Simulation summary

compound & space group & system & theory & result \\
\hline
Mo (molybdenum) & #229 & interstitial O paired with Mn substituting for Mo, 3.24 Å pair in a 108-site cell, 2 host atoms common to both first shells, O–Mo coordination number 4 & DFT-r2SCAN & relaxation volume change ΔV$_{rel}$ on pairing 0.7 Å³; max. displacement of a matrix atom 0.33 Å; Mn Bader charge 0.25 e; shortest Mn-Mo interatomic distance 2.72 Å; offset Δr(Mn) from the lattice site 0.05 Å; O Bader charge -1.25 e \\
Ru (ruthenium) & #194 & defect pair of aluminum and off-center chlorine, each replacing one ruthenium atom,, separated by 3.08 Å, their lattice sites by 2.65 Å, no host atom adjacent to both, 3 Ru around Cl, 96-site supercell & DFT-r2SCAN & relaxation volume change ΔV$_{rel}$ on pairing 0.0 Å³; max. displacement of a matrix atom 0.09 Å; Al Bader charge 1.90 e; shortest Al-Ru interatomic distance 2.67 Å; offset Δr(Al) from the lattice site 0.01 Å; Cl Bader charge -0.48 e \\